First-principles data

With ωB97X-D3(BJ), we obtain for gaseous TeCl(NEt2)⁺ (doublet, cation of: chloro(diethylamido)tellurium) (remark: the ion is at best metastable) a Hirshfeld charge on the Te atom of 0.59 e, a Hirshfeld charge on the Cl atom of 0.01 e, a Hirshfeld charge on the diethylamido ligand of 0.41 e, a Hirshfeld spin population on the Te atom of 0.43, a Hirshfeld spin population on the Cl atom of 0.05 and a Hirshfeld spin population on the diethylamido ligand of 0.52.